gallium(III) phosphide (GaP) (space group P63mc, No. 186), wurtzite, uniaxial tension along [0001], all other stress components relaxed by r²SCAN => relative change in volume ΔV/V0 under 15% tensile strain 12.5 %, relative change in volume ΔV/V0 under 16.2% tensile strain 13.7 %, relative change in volume ΔV/V0 under 17.5% tensile strain 15.0 %
scandium trialuminide (Al3Sc) (space group Pm-3m, No. 221), L1_2 structure, equibiaxial tension in the (110) plane with equal in-plane strains, free along the normal by r²SCAN => volume strain εV at 0.8% in-plane biaxial strain 1.3 %, volume strain εV at 2% in-plane biaxial strain 3.3 %, volume strain εV at 4% in-plane biaxial strain 6.7 %, volume strain εV at 6% in-plane biaxial strain 10.3 %, volume strain εV at 8% in-plane biaxial strain 14.0 %, volume strain εV at 10% in-plane biaxial strain 17.6 %
molybdenum (Mo) (space group Im-3m, No. 229), ordered substitutional alloy with Au occupying 1/16 of the Mo sites, neutral Mo15Au supercell, space group Pm-3m, uniaxial tension along [100], transverse stresses relaxed by r²SCAN => relative change in volume ΔV/V0 under 1% tensile strain 0.4 %, relative change in volume ΔV/V0 under 2.5% tensile strain 1.0 %, relative change in volume ΔV/V0 under 5% tensile strain 1.9 %, relative change in volume ΔV/V0 under 7.5% tensile strain 2.8 %, relative change in volume ΔV/V0 under 10% tensile strain 3.5 %, relative change in volume ΔV/V0 under 11.2% tensile strain 3.7 %